Calculated properties

| Formula | Case | Theory | Remark | Oxygen-17 quadrupolar coupling C_Q [MHz] |
|---|---|---|---|---|
| amorphous In-Ga-O with In:Ga = 3:1 | O atom (bonded to 2 In and 2 Ga; 3.87 Å from the defect) at interstitial H (charge +1; as a hydroxyl; nearest metals Ga at 2.2 Å, In at 2.6 Å, In at 3.0 Å, Ga at 3.1 Å and In at 3.2 Å) | HSE06 on r2SCAN geometries | such values missed their lab check; a learned potential made the glass | -2.34 |